DFT results

[HSE06@PBE] tetragonal O₂Zr (P4₂/nmc): calculated energy gap = 6.06 eV; vs observed: band gap 5.8 eV (tetragonal)